DFT results

PBE0 run on CO2 (space group Cmce, No. 64), at a pressure of 0.5 GPa finished: calculated smallest valence-to-conduction band gap at the same k-point = 9.939 eV
DFT-r2SCAN run on Rb2K2CdBi2 (space group R-3m, No. 166) finished: calculated smallest valence-to-conduction band gap at the same k-point = 0.795 eV
HSE12s run on ZrGe (space group F-43m, No. 216) finished: calculated smallest valence-to-conduction band gap at the same k-point = 0.499 eV
DFT-HSE06 run on Sc3Ga2Al2N7 (space group R3m), +1.2% uniaxial strain along [11-20] finished: calculated smallest valence-to-conduction band gap at the same k-point = 2.481 eV, hole conductivity effective mass (directional harmonic mean) = 0.573 mₑ, strain energy Es = 1.703 meV atom⁻¹, applied uniaxial stress (σ > 0 for tension) = 4.569 GPa